ZnNiSnO(PO$_4$)$_2$ (Pnma, #62) by r²SCAN+U → quadrupole coupling size (Ni) 17.6 MHz, highest NQR line (Ni) 9.33 MHz, field gradient Vzz (Sn) 11.3 ×10²¹ V/m², field gradient's asymmetry (Sn) 0.33
CuAlTeSe (I2$_1$2$_1$2$_1$, #24) by r2SCAN → quadrupole coupling size (Al) 0.598 MHz, highest NQR line (Al) 0.161 MHz, field gradient Vzz (Te) 18.1 ×10²¹ V/m², field gradient's asymmetry (Te) 0.94, field gradient Vzz (Se) -12.3 ×10²¹ V/m², field gradient's asymmetry (Se) 0.53
TiRuIr$_6$ intermetallic (P4/mmm, #123) by r2SCAN → quadrupole coupling size (Ru) 34.0 MHz, highest NQR line (Ru) 10.2 MHz
SrPtGa$_2$Ge (strontium platinum gallium germanide) (Imm2, #44) by r2SCAN → quadrupole coupling size (Ge) 13.3 MHz, highest NQR line (Ge) 2.04 MHz
Cs$_2$Li$_2$BaBr$_6$ (cesium lithium barium bromide) (C2/m, #12) by r²SCAN+rVV10 → quadrupole coupling size (Li) 0.227 MHz, highest NQR line (Li) 0.114 MHz, field gradient Vzz (Ba) -6.53 ×10²¹ V/m², field gradient's asymmetry (Ba) 0.27, quadrupole coupling size (Ba) 37.3 MHz, highest NQR line (Ba) 18.9 MHz
Ca$_2$RuIrGe$_2$ (calcium ruthenium iridium germanide) (Ibam, #72) by r2SCAN → quadrupole coupling size (Ru) 77.9 MHz, highest NQR line (Ru) 21.3 MHz, field gradient Vzz (Ge) -3.21 ×10²¹ V/m², field gradient's asymmetry (Ge) 0.73, quadrupole coupling size (Ge) 15.2 MHz, highest NQR line (Ge) 2.42 MHz
NaMg(SO$_4$)F (C2/c, #15) by r2SCAN → quadrupole coupling size (Mg) 13.2 MHz, highest NQR line (Mg) 3.90 MHz, field gradient Vzz (S) 0.46 ×10²¹ V/m², field gradient's asymmetry (S) 0.51, quadrupole coupling size (S) 0.773 MHz, highest NQR line (S) 0.403 MHz
Cs$_4$KNaSb$_2$ (cesium potassium sodium antimonide) (P-6m2, #187) by r²SCAN+rVV10 → quadrupole coupling size (Na) 3.69 MHz, highest NQR line (Na) 1.85 MHz
CsAuS (cesium gold sulfide) (Cmcm, #63) by r²SCAN+rVV10 → quadrupole coupling size (S) 20.3 MHz, highest NQR line (S) 10.2 MHz
BaCo$_2$Ga$_3$ intermetallic (Cmcm, #63) by r2SCAN → quadrupole coupling size (Co) 18.4 MHz, highest NQR line (Co) 3.71 MHz
Hf$_2$NbB$_6$ (hafnium niobium boride) (P6/mmm, #191) by r2SCAN → quadrupole coupling size (Nb) 43.5 MHz, highest NQR line (Nb) 7.26 MHz, field gradient Vzz (B) -0.15 ×10²¹ V/m², field gradient's asymmetry (B) 0.02, quadrupole coupling size (B) 0.147 MHz, highest NQR line (B) 0.073 MHz
CrCoAs (chromium cobalt arsenide) (P-62m, #189) by r2SCAN → quadrupole coupling size (Co) 16.3 MHz, highest NQR line (Co) 3.42 MHz
FrRh(SO$_4$)$_2$ (P-1, #2) by r2SCAN → quadrupole coupling size (S) 4.01 MHz, highest NQR line (S) 2.01 MHz
Zr$_4$AlGe (zirconium aluminum germanide) (I422, #97) by r2SCAN → quadrupole coupling size (Al) 11.6 MHz, highest NQR line (Al) 3.48 MHz, field gradient Vzz (Ge) 6.30 ×10²¹ V/m², field gradient's asymmetry (Ge) 0.00, quadrupole coupling size (Ge) 29.9 MHz, highest NQR line (Ge) 4.98 MHz
Mn$_6$VO$_{12}$ (manganese vanadium oxide) (R-3, #148) by r²SCAN+U → quadrupole coupling size (V) 0.783 MHz, highest NQR line (V) 0.168 MHz
C$_4$H$_{12}$N$_6$NiS$_2$ (P2$_1$/c, #14) by r²SCAN+rVV10 → quadrupole coupling size (S) 32.2 MHz, highest NQR line (S) 16.4 MHz
Ba$_3$AsN (P6$_3$/mmc, #194) by r²SCAN+rVV10 → quadrupole coupling size (As) 21.9 MHz, highest NQR line (As) 11.0 MHz, field gradient Vzz (N) -0.59 ×10²¹ V/m², field gradient's asymmetry (N) 0.00, quadrupole coupling size (N) 0.290 MHz, highest NQR line (N) 0.217 MHz
Ba$_2$GaBiO (barium gallium bismuth oxide) (P2$_1$/m, #11) by r²SCAN+rVV10 → quadrupole coupling size (Bi) 409 MHz, highest NQR line (Bi) 67.9 MHz, field gradient Vzz (O) 5.14 ×10²¹ V/m², field gradient's asymmetry (O) 0.31, quadrupole coupling size (O) 3.18 MHz, highest NQR line (O) 0.937 MHz
Hf$_2$Co$_5$AlB$_2$ (hafnium cobalt aluminum boride) (P4/mbm, #127) by r2SCAN → quadrupole coupling size (Al) 3.17 MHz, highest NQR line (Al) 0.950 MHz, field gradient Vzz (B) -0.22 ×10²¹ V/m², field gradient's asymmetry (B) 0.55, quadrupole coupling size (B) 0.219 MHz, highest NQR line (B) 0.115 MHz
CsRbCl$_2$F$_8$ (I-4, #82) by r2SCAN → quadrupole coupling size (Rb) 3.30 MHz, highest NQR line (Rb) 1.65 MHz
orthorhombic NpInNaS₄ (Imma, orthorhombic) by r²SCAN+rVV10 → quadrupole coupling size (In) 118 MHz, highest NQR line (In) 19.3 MHz
BaZn2GaP (I4mm) by r2SCAN → quadrupole coupling size (Zn) 11.7 MHz, highest NQR line (Zn) 3.19 MHz, field gradient Vzz (Ga) 5.50 ×10²¹ V/m², field gradient's asymmetry (Ga) 0.00, quadrupole coupling size (Ga) 22.7 MHz, highest NQR line (Ga) 11.4 MHz
TiMoS3 (P21/m) by r2SCAN → quadrupole coupling size (Mo) 4.70 MHz, highest NQR line (Mo) 1.40 MHz
Cu$_2$IrGa intermetallic (P4/mmm, #123) by r2SCAN → quadrupole coupling size (Ga) 29.8 MHz, highest NQR line (Ga) 14.9 MHz